DFT results

compound & case & functional & electron affinity [eV] \\
\hline
RbIn$_4$I$_5$ & slab cut parallel to the (100) plane, roughly 11 Å in thickness, a {310} face of the cubic parent, outermost indium substituted with lithium & HSE06 & 2.38 \\